DFT results

Ag2Ga (Cmc21) by DFT (r2SCAN) → Fermi-level density of states 0.24 per eV per atom
Ca3HfRh4 (P4/mmm) by DFT (r2SCAN) → Fermi-level density of states 0.40 per eV per atom
AcAg4Cd2 (I4/mmm) by DFT (r2SCAN) → Fermi-level density of states 0.47 per eV per atom
Zr2VGe2 (P4/mbm) by DFT (r2SCAN) → Fermi-level density of states 0.57 per eV per atom